Task: estimate the PBEsol ΔSCF on r2SCAN+rVV10 geometries result for a surface Al atom (bonded to 5 O, and to O of the adsorbate; 1.9 Å below the adsorbate-free surface's top heavy atom) beside intact adsorbed acetylacetone (enol) on amorphous Al2O3 with a surface OH density of 7.2 nm⁻² (coverage = 0.90/nm2) (remark: one small patch, and a learned potential made the glass; the surface is metastable, as it has a lower form; its calibration, in a metal, may not carry over).
Answer: Al 2p3/2 BE (vs. E_vac of the adsorbate-free surface, one-point calibration to experiment) 79.66 eV

Task: estimate the RPBE ΔSCF on r2SCAN+rVV10 geometries result for a surface Al atom (bonded to 8 Ni and 6 Al, and to N of the adsorbate; 2.0 Å below the adsorbate-free surface's top heavy atom) beside adsorbed atomic N on clean NiAl(110) slab (coverage = 1.08/nm2) (remark: its lab check passed, but had no case like this; its calibration, in a metal, may not carry over; a bond of the surface opens).
Answer: Al 2p3/2 XPS peak position on a Fermi-referenced binding-energy scale calibrated with one measured line 72.87 eV